Computed values

Q: What does r2SCAN+rVV10 give for a single H adatom on bare cubic TaN(100), distorted (remark: this method missed its lab check on barriers; the slab's magnetism may be an artefact; a soft, vacancy-free slab, unlike the real crystal)?
A: The surface migration energy by the hopping mechanism, easiest direction is 0.716 eV.

Q: What does r2SCAN+rVV10 give for a single Ge adatom on Mo(211) (remark: this method missed its lab check on barriers; the slab's magnetism may be an artefact)?
A: The surface migration energy by the hopping mechanism, easiest direction is 0.508 eV, the adatom migration barrier for hopping in the second most favourable direction is 1.736 eV and the activation barrier for atomic exchange between the adatom and the surface layer is 1.790 eV.

Task: estimate the rev-vdW-DF2 result for a single Ge adatom on 1L-MoSe$_{2}$ (remark: the same calculation in r2SCAN+rVV10 missed its lab check on barriers; the program warned about an electronic state; assumes that the spin changes freely along the path; functionals disagree on its spin).
Answer: surface migration energy by the hopping mechanism, easiest direction 0.159 eV

Task: estimate the r2SCAN+rVV10 result for a single Co atom adsorbed on the Cu(100) surface at 1/4 ML C coverage (remark: not checked against measurements; the added element's arrangement is assumed).
Answer: surface migration energy by the hopping mechanism, easiest direction 0.243 eV

Q: What does r2SCAN+rVV10 give for a lone Al adatom on 1.5% biaxially compressed W(110) (remark: not checked against measurements)?
A: The surface migration energy by the hopping mechanism, easiest direction is 0.588 eV.

Task: estimate the r2SCAN+rVV10 result for a lone Mn adatom on 3% biaxially compressed Al(111) (remark: not checked against measurements).
Answer: surface migration energy by the hopping mechanism, easiest direction 0.032 eV

Q: What does rev-vdW-DF2 give for a lone In adatom on the bare (001) facet of tetragonal W$_{2}$N (isotypic with β-Mo$_{2}$N) (remark: the same calculation in r2SCAN+rVV10 missed its lab check on barriers; the surface is metastable, as it has a lower form)?
A: The surface migration energy by the hopping mechanism, easiest direction is 0.653 eV.

Q: What does r2SCAN+rVV10 give for a single Mg adatom on Ge(100)-(2×1), with one H on each dimer atom (remark: this method missed its lab check on barriers)?
A: The surface migration energy by the hopping mechanism, easiest direction is 0.185 eV and the adatom migration barrier for hopping in the second most favourable direction is 0.231 eV.

Q: What does DFT (PBEsol) give for an isolated Al adatom on graphene under 1.5% biaxial tensile strain (remark: the same calculation in r2SCAN+rVV10 missed its lab check on barriers)?
A: The surface migration energy by the hopping mechanism, easiest direction is 0.142 eV.

Q: What does r2SCAN+rVV10 give for one Co atom adsorbed on two Cu monolayers grown pseudomorphically on Rh(111) (remark: not checked against measurements; the program warned about an electronic state; the slab's magnetism may be an artefact; the added element's arrangement is assumed)?
A: The surface migration energy by the hopping mechanism, easiest direction is 0.016 eV and the activation barrier for atomic exchange between the adatom and the surface layer is 0.621 eV.

Task: estimate the rev-vdW-DF2 result for a Zr adatom on bare ZrN(100) (remark: the same calculation in r2SCAN+rVV10 missed its lab check on barriers; the program warned about an electronic state).
Answer: surface migration energy by the hopping mechanism, easiest direction 0.760 eV

Task: estimate the HSE06//r2SCAN+rVV10 result for a single Zn adatom on monolayer h-BN (remark: the same calculation in r2SCAN+rVV10 missed its lab check on barriers; a barrier under about 0.01 eV isn't resolved).
Answer: surface migration energy by the hopping mechanism, easiest direction 0.003 eV